DFT results

| formula | theory | remark | E_act vs. separately adsorbed reactants [eV] |
|---|---|---|---|
| bimolecular surface reaction of AlH3F and RuF4 adsorbates to RuHF4 and AlH2F adsorbates on the (0001) face of ruthenium | rev-vdW-DF2 | this method missed its lab check; only an estimate, as no saddle converged | 1.65 |
| reaction MoCp2Cl2* + B* → MoCp2Cl* + BCl* on Mo(110) | optB88-vdW//rev-vdW-DF2 | the same calculation in rev-vdW-DF2 missed its lab check; the barrier may be far too high, as the path may not begin at the reactant's lowest pose | 1.58 |